Simulation summary

- cubic ScNiBi (110)/cubic AlP (110) stack: r2SCAN+rVV10 ideal work of separation 1.42 J/m2, minimum interfacial distance 2.28 angstrom, interface dipole -0.76 eV
- tetragonal CdSnP2 (100) with an orthorhombic Sr3P4 (110) overlayer: r2SCAN+rVV10 with HSE06 band edges VBO (Sr3P4 relative to CdSnP2) 0.37 eV, CBO (Sr3P4 relative to CdSnP2) 0.67 eV
- Bi on c-BN (110): r2SCAN with HSE06 band edges (remark: this method failed its lab check) barrier height ΦBn 2.11 eV, barrier height ΦBp 3.67 eV
- HfTe2/1L-GaS junction: r2SCAN+rVV10 with HSE06 band edges (remark: this method failed a lab check: a barrier's change between two contacts, against spectra) barrier height ΦBn 1.267 eV, barrier height ΦBp 2.007 eV
- In0.25Ga0.75P/ZnSe0.8125Te0.1875, strained to Ge (110): HSE06+SOC VBO (In0.25Ga0.75P relative to ZnSe0.8125Te0.1875) 0.132 eV, computed energy gap of In0.25Ga0.75P 1.904 eV, computed energy gap of ZnSe0.8125Te0.1875 2.020 eV
- Cr3Ga on ZnO (10-10): r2SCAN interfacial energy per unit area (γ_int) 1.40 J/m2
- crystalline MoN on amorphous HfO2 with 4.5 O/nm² between them: r2SCAN (remark: a learned potential made the glass) work function of the metal surface exposed by separating the interface 5.768 eV
- GaN with an amorphous DyO1.09N0.27 overlayer: r2SCAN (remark: a learned potential made the glass) density of the dielectric 8.187 g cm⁻³, optical permittivity of the dielectric 4.405
- B-terminated aluminium diboride-structured YB2 (0001)/Ce (111) interface: r2SCAN+rVV10 ideal work of separation 5.96 J/m2, work of adhesion (limited to the metal's work of cohesion) 2.87 J/m2, contact angle 0 °, interlayer distance at the interface 1.97 angstrom
- PtBi2 on SiGe (110): r2SCAN interfacial energy per unit area (γ_int) 0.95 J/m2
- P-4m2 AlInP2(100) [zincblende (110)] on Fm-3m CeO2(110): r2SCAN+rVV10 with HSE06 band edges VBO (AlInP2 relative to CeO2) 2.54 eV, CBO (AlInP2 relative to CeO2) 1.25 eV
- orthorhombic YGe (010)/orthorhombic GeSe (100): r2SCAN+rVV10 with HSE06 band edges (remark: this method failed a lab check: a barrier's change between two metals on one substrate) barrier height ΦBn 0.44 eV, barrier height ΦBp 0.89 eV
- Pnnm Pd2B(010) on Pnma GeSe(100): r2SCAN+rVV10 with HSE06 band edges (remark: this method failed a lab check: a barrier's change between two metals on one substrate) barrier height ΦBn 0.49 eV, barrier height ΦBp 0.84 eV
- amorphous HfO2 on In2AsP: r2SCAN (remark: a learned potential made the glass; this method failed its lab check) density of the dielectric 8.912 g cm⁻³, optical permittivity of the dielectric 4.128
- Y3Ge5(0001)/Ge(111) contact with Sb dopant atoms on interfacial Ge sites, 1.2×10¹⁴ atoms/cm²: r2SCAN (remark: an idealized interface; this method failed its lab check) relative energy when substituting for Ge in the bulk-like region of Ge (main interface site = 0) 0.83 eV, relative energy ΔE (Ge site, Ge atomic layer 6, main interface site = 0) 0.76 eV, relative energy (Ge site in the 3rd Ge atomic layer vs. main interface site) 0.71 eV, solute energy relative to the main interface site (Ge site, second atomic layer on the Ge side) 0.45 eV, relative energy (Ge site in the 2nd atomic layer of Y3Ge5 vs. main interface site) 0.00 eV, ΔE (substituting for Ge in bulk Y3Ge5, relative to the main interface site) -0.04 eV
- cubic ZnSe (110)/layered hexagonal MgMoN2 (10-12) stack: r2SCAN+rVV10 ideal work of separation 0.60 J/m2, minimum interfacial distance 1.88 angstrom, interface dipole 0.05 eV